First-principles data

1. Bi2AsSbSe3Te3, ultrathin sheet: r2SCAN meta-GGA (remark: doubtful: it includes the strain energy of another functional's geometry) E_mix (reference: Bi3SbSe3Te3 and As3SbSe3Te3 sheets of the same type) 11.72 meV atom⁻¹